Simulation summary

[r²SCAN] ScAl3C3 in No. 62: band gap temperature coefficient near 300 K at fixed lattice (r2SCAN phonons) = -0.001 meV/K